Calculated properties

Calculations on an O atom (bonded to 3 Ga and 1 Zn; 3.06 Å from the defect) at interstitial H (charge +1; as a hydroxyl; nearest metals Zn at 2.5 Å, Ga at 2.6 Å, In at 2.6 Å, Ga at 2.8 Å and Ga at 2.8 Å) in In-Ga-Zn oxide (amorphous, 1:4:1 metal atomic ratio) with HSE06 on r2SCAN geometries (remark: such values missed their lab check; a learned potential made the glass; includes a lasting rearrangement of the glass) yield a ¹⁷O quadrupole coupling constant (C_Q) of -1.31 MHz.
Calculations on Al(CH$_{3}$O)I$_{2}$(ads) → AlI$_{2}$(ads) + CH$_{3}$O(ads) on Al-terminated ZrAl3-type ZrAl$_{3}$(110) with r2SCAN+rVV10//rev-vdW-DF2 (remark: this method puts whole depositions too far uphill) yield a ΔE$_{r}$ (each adsorbed species calculated separately) of 0.27 eV.
Calculations on an In atom (bonded to 5 O; 3.48 Å from the defect) at an O vacancy (charge +2; the missing O was bonded to 2 In and 1 Ga; nearest metals In at 2.3 Å, Ga at 2.3 Å, In at 2.4 Å, Ga at 3.2 Å and In at 3.4 Å) in amorphous In-Ga oxide (In:Ga = 3:1) with r2SCAN (remark: not checked against measurements; a learned potential made the glass; includes a lasting rearrangement of the glass; without the cell's charged background, about 0.2 eV higher per unit of positive charge; with the core hole its sign may differ) yield an In 1s XPS binding energy shift (initial-state approximation) referenced to the mean of all In sites in the defect-free film of 0.10 eV and an initial-state In 1s core-level binding energy shift relative to the same atom in the defect-free structure of 0.04 eV.
With DD-RSH-CAM, we obtain for Na on the Al site (Na$_{Al}$) in ordered In$_{0.125}$Al$_{0.875}$N (#8) (chemically ordered alloy, 2a site, 4 N neighbors, mean bond length 1.91 Å) (remark: a charge may not be stable; a further charge may be stable) a most positive stable charge of 4 e.